Calculated properties

## Cs2GeCl6 (space group Fm-3m)
DFT (r2SCAN) results
highest zone-centre vibration of the computed cell: 299.4 cm⁻¹

## Nb3Ti4Mo (space group P4/mmm)
r2SCAN+SOC results
density of states within about 0.2 eV of the Fermi level: 1.728 states/eV per atom

## ScGa2AlN4 (space group Cmmm, orthorhombic), +1% biaxial strain parallel to (010)
hybrid DFT (HSE06) results
volume: 9.7 Å³/atom

## RbSrSbCl6 (space group P312, trigonal)
HSE06+BSE results
binding energy of the lowest direct exciton: 1.274 eV
energy of the lowest bright exciton: 3.202 eV
refractive index at 589 nm with excitons: 1.984

## Sc2NiAl (space group P4/mmm, tetragonal), keeping the Sc2NiIn lattice
DFT (LDA) results
density of states within about 0.2 eV of the Fermi level: 0.688 states/eV per atom

## KTaAs2 (space group I-42d, tetragonal), +0.8% biaxial strain parallel to (001)
hybrid DFT (HSE06) results
theoretical smallest direct gap: 1.130 eV
energy relative to the unstrained cell: 0.438 meV/atom
mean in-plane stress, positive in tension: 0.257 GPa

## Cu2HgGeSe2Te2 (space group Fmm2, orthorhombic), -1.6% biaxial strain parallel to (010)
DFT (LDA) results
density of states within about 0.2 eV of the Fermi level: 0.082 states/eV per atom
energy relative to the unstrained cell: 4.301 meV/atom
mean in-plane stress, positive in tension: -1.762 GPa

## GeSbTe3 (space group R3m)
DFT (LDA) results
density of states within about 0.2 eV of the Fermi level: 0.558 states/eV per atom

## VCo3Al2 (space group P4/mmm), +2.4% uniaxial strain along [001]
PBEsol+SOC results
net magnetic moment: 0.32 μB/atom

## RuPd5 (space group P-62m, hexagonal)
DFT (LDA) results
density of states within about 0.2 eV of the Fermi level: 1.925 states/eV per atom

## HfCoPt2 (space group P4/mmm, tetragonal)
DFT-PBEsol results
remark: doubtful: it relaxed to a cell whose proportions differ from the given one's by over 8%
density of states within about 0.4 eV of the Fermi level: 0.602 states/eV per atom
spin polarisation near the Fermi level: -53.18 %
largest spin moment on one atom: 0.847 μB

## CdZn7S5Se3 (space group P3m1, trigonal)
PET-OMat-S+D3(BJ) (machine-learned potential) results
bulk modulus: 68 GPa